{"compound": "monoclinic Sc6Se5S", "space_group": "C2/m", "system": "(010) facet, film 17.1 angstroms in thickness", "method": "GGA-PBEsol", "work function [eV]": 3.16}
{"compound": "orthorhombic CuTi5", "space_group": "Cmmm", "system": "(100) facet, film 6.0 angstroms in thickness", "method": "r²SCAN", "work function [eV]": 3.86}